Simulation summary

## porous low-k organosilicate glass (SiCOH) with two methyl groups per three Si atoms (simulated as Si27C18O45H54), reaction Si-O + CH3OH → Si-OCH3 + H-O of one molecule with one Si-O bond, initial state with the molecule beside one typical 1.62 Å bond, which joins the target Si (neighbors: 3 O, 1 C) to the leaving O (neighbors: 2 Si, bond angle 139°)
r2SCAN+rVV10 results
remark: the glass is a bond-switching model
distance from the attacked Si to the leaving O: 1.62 Å
distance from the attacked Si to the molecule's O: 3.71 Å
distance from the molecule's O to the transferred H: 0.97 Å
distance from the leaving O to the transferred H: 2.79 Å

## a-SiOC (9 at.% C, H-free, Si42C10O64 supercell), reaction Si-O + H2S → Si-SH + H-O of one molecule with one Si-O bond, one 1.63 Å bond taken as typical, in a 134° Si–O–Si linkage with 4 O on the attacked Si and 2 Si on the leaving-group O, once the product has formed
r2SCAN+rVV10 results
remark: the glass is a bond-switching model
distance from the attacked Si to the leaving O: 2.23 Å
distance from the attacked Si to the molecule's S: 2.13 Å
distance from the molecule's S to the transferred H: 2.75 Å
distance from the leaving O to the transferred H: 0.98 Å